Calculations on the (110) surface of MgY5Sc4 (P4/mmm) (7.3 Å film) with HSE yield a vacuum work function of 2.83 eV.
Calculations on rhombohedral AlBaSrZn (R3m) with MACE-MPA-0 (machine-learned potential) (remark: doubtful: it relaxed to a cell whose proportions differ from the given one's by over 8%) yield a G_VRH of 8.36 GPa, an aggregate Young's modulus Y (VRH) of 21.04 GPa, a second-order elastic constant C11 of 34.65 GPa, a second-order elastic constant C12 of 6.72 GPa, a second-order elastic constant C13 of 8.92 GPa and a second-order elastic constant C33 of 17.81 GPa.
With HSEsol, we obtain for orthorhombic ordered Cd2Si0.5Ge0.5Se4 (Amm2) an optical absorption threshold at 10 per micron of 3.123 eV, a spectral reflectance at 589 nm of 20.42 %, a n(589 nm) of 2.649, an absorption index k at 589 nm of 0.000, a n(193 nm) of 2.000 and an absorption index k at 193 nm of 1.522.
Calculations on a calcium atom occupying a barium lattice site (Ca_Ba) (9-fold site) in tetragonal Ba3Hf2O7 (I4/mmm) (1-in-6 replacement) with r²SCAN (remark: doubtful: the result may have an error that comes from the set-up or the analysis) yield a ⟨d⟩ from the doped site to its 9 NNs of 2.765 Å.
Calculations on a gallium atom occupying a cadmium lattice site (Ga_Cd) (site 5 of 6) in monoclinic Cd6Se5Te (Pm) (1-in-12 replacement) with r²SCAN yield a unit cell dimension a of 7.601 Å, a cell parameter along the b axis of 4.399 Å, a lattice constant c of 10.69 Å, a ⟨d⟩ from the doped site to its 4 NNs of 2.537 Å and a change in average atomic volume of -0.374 %.
With rMS-RPBEl, we obtain for monoclinic CuRh2Ti2Zn (C2/m) a theoretical bandgap of 0.00 eV.
Calculations on a neutral nickel vacancy (V_Ni) (site 1 of 3) in orthorhombic CrNi5Rh2 (Pbam) (simulation box of 32 atoms) with HSE (remark: doubtful: the cells may be in different spin or electronic states, so their differences needn't come from the stated change) yield a M_tot per cell of 34.26 μB.
With PBEsol+SOC, we obtain for the rhombohedral AuMn2N (11-20) surface (R-3m) (film thickness 4.3 Å) (remark: doubtful) a magnetic moment per atom of 0.95 μ_B/atom.